Computed values

[r²SCAN+U] rhombohedral bismuth nickel oxide (BiNiO3) [R3], at T = 300 K: lattice thermal conductivity within one 100 nm grain (a) = 3.2 W/(m K), lattice thermal conductivity within one 100 nm grain (b) = 3.2 W/(m K), lattice thermal conductivity within one 100 nm grain (c) = 2.8 W/(m K)